First-principles data

Within PBE0-D3(BJ)//ωB97X-D3(BJ), the gas-phase ion-pair formation e⁻ + InMe(dmae) → In(dmae)⁺ + CH3⁻ + e⁻ (dmae: 2-dimethylaminoethoxo) (remark: not checked against measurements) is found to have an E$_{th}$ (thermochemical, 0 K) of 8.32 eV.
Within ωB97M-V//ωB97X-D3(BJ), the gas-phase dissociative electron attachment e⁻ + SiMe2(OMe) → SiMe(OMe) + CH3⁻ (remark: not checked against measurements) is found to have an E$_{th}$ (thermochemical, 0 K) of 2.02 eV.
Within B2GP-PLYP-D3(BJ)//ωB97X-D3(BJ), the gas-phase ion-pair formation e⁻ + SnMe3(OH) → SnMe2(OH)⁺ + CH3⁻ + e⁻ (remark: not checked against measurements) is found to have an E$_{th}$ (thermochemical, 0 K) of 9.50 eV.
Within PBE0-D3(BJ)//ωB97X-D3(BJ), the gas-phase dissociative electron attachment e⁻ + Ti(CH2SiMe3)Cl3 → TiCl3⁻ + CH2SiMe3 (remark: not checked against measurements) is found to have an E$_{th}$ (thermochemical, 0 K) of 0.32 eV.
the gas-phase dissociative ionization e⁻ + CoEt(CO)3 → Co(CO)3⁺ + C2H5 + 2 e⁻ was studied in PBE0-D3(BJ)//ωB97X-D3(BJ) (remark: not checked against measurements; the double hybrid and the other functionals disagree), where its E$_{th}$ (thermochemical, 0 K) equals 8.86 eV.
the gas-phase dissociative electron attachment e⁻ + AlH3(SMe2) → AlH2(SMe2)⁻ + H was studied in PBE0-D3(BJ)//ωB97X-D3(BJ) (remark: not checked against measurements), where its E$_{th}$ (thermochemical, 0 K) equals 2.91 eV.
Within r2SCAN-D4//ωB97X-D3(BJ), the gas-phase dissociative electron attachment e⁻ + SiF(NH3) → Si(NH3)⁻ (as loosely held pieces) + F (remark: not checked against measurements) is found to have an E$_{th}$ (thermochemical, 0 K) of 5.18 eV.
the gas-phase dissociative ionization e⁻ + CoClBr2 → CoClBr + Br⁺ + 2 e⁻ was studied in r2SCAN-D4//ωB97X-D3(BJ) (remark: not checked against measurements), where its E$_{th}$ (thermochemical, 0 K) equals 13.88 eV.
the gas-phase DEA reaction VO$_2$Br + e⁻ → VO$_2$⁻ + Br was studied in ωB97M-V//ωB97X-D3(BJ) (remark: not checked against measurements; unsure, as CCSD(T) disagrees; the double hybrid and the other functionals disagree), where its E$_{th}$ (thermochemical, 0 K) equals 1.45 eV.
the gas-phase dissociative ionization e⁻ + As(OMe) → As⁺ + OCH3 + 2 e⁻ was studied in PBE0-D3(BJ)//ωB97X-D3(BJ) (remark: not checked against measurements; an atom's spin-orbit lowering may be too small), where its E$_{th}$ (thermochemical, 0 K) equals 12.45 eV.
Within B2GP-PLYP-D3(BJ)//ωB97X-D3(BJ), the gas-phase dissociative electron attachment e⁻ + WO2S → WO2⁻ + S (remark: not checked against measurements; spin-contaminated) is found to have an E$_{th}$ (thermochemical, 0 K) of 2.69 eV.
the gas-phase dissociative electron attachment e⁻ + disilazane → NSi2H6⁻ + H was studied in CCSD(T)//ωB97X-D3(BJ) (remark: not checked against measurements), where its E$_{th}$ (thermochemical, 0 K) equals 1.67 eV.